formula & space group & method & result \\
\hline
TiFe$_2$Ir$_3$ & P-3m1, no. 164 & r2SCAN & largest site-resolved magnetic moment 3.21 Bohr magnetons; magnetization 0.37 T; abs((N_↑ − N_↓)/(N_↑ + N_↓)) at E$_F$ 42 %; E(lowest non-FM order) − E(FM) -57 meV per magnetic atom \\
CrVTe4 & Pnma & r²SCAN+rVV10 & formation energy from the elements -0.44 eV atom⁻¹ \\